First-principles data

With r²SCAN, we obtain for ZrPd$_2$Ge in Cmcm a reflectance (λ = 450 nm) of 49 %, a reflectance (λ = 550 nm) of 54 %, a reflectance (λ = 633 nm) of 52 % and a reflectance (λ = 650 nm) of 53 %. Calculations on tetragonal Cl4 Re1 S1 Te1 in I-4 with r2SCAN+rVV10 yield an in-plane (ab) hole effective mass of 16 m_0 and a hole effective mass along the c axis of 22 m_0. Calculations on Pb2ZrTiO6 in P4mm with r2SCAN with spin–orbit coupling yield a SOC-induced valence-band spin splitting of 8 meV, a spin-splitting coefficient α$_{VB}$ of 0.07 eV Å, a conduction-band spin splitting Δ$_c$ of 20 meV and a k-linear conduction-band spin-splitting coefficient of 0.41 eV Å. With r2SCAN+rVV10, we obtain for ThSb$_2$ in P4/nmm a closest Sb–Sb contact distance of 3.10 Å and a minimum thorium–antimony bond distance d$_{min}$ of 3.21 Å. With r2SCAN+rVV10, we obtain for CsIClF in R3m an energy spacing of the two uppermost valence bands of 0.00 eV. With r2SCAN+rVV10, we obtain for Cs2NaInP2 in Ibam a theoretical minimum direct band gap of 1.73 eV. With r2SCAN with spin–orbit coupling, we obtain for AlPt$_6$Ni in Fmmm a MAE density of 4.26 MJ/m³, a magnetocrystalline anisotropy energy of 3.1 meV per magnetic atom and a magnetization due to electron spin of 0.20 T. With r2SCAN+U, we obtain for RbMn(SO4)2 in C2/m an O 2p orbital occupancy per atom of 4.9 and an occupied O 2p band center relative to the valence band maximum of -3.29 eV. With r2SCAN with spin–orbit coupling, we obtain for AlSrF$_5$ in P2$_1$2$_1$2$_1$ a SOC-induced valence-band spin splitting of 0.00 meV and a conduction-band spin splitting Δ$_c$ of 0.00 meV. With r²SCAN, we obtain for GaCuTa in I4/mmm a Bader volume averaged over Ta sites of 16.1 Å^3, a Bader volume averaged over Cu sites of 12.6 Å^3 and a Bader volume averaged over Ga sites of 15.2 Å^3. Calculations on TiSc$_3$Ag$_3$Te$_8$ in R$\bar{3}$m with HSE yield a theoretical minimum direct band gap of 0.56 eV and a theoretical band gap including spin-orbit coupling of 0.00 eV. Calculations on ZrRh4Sn6 in I-42m with r²SCAN yield an interband ε$_2$ at 3 eV of 17 and an interband ε$_2$ at 5 eV of 10.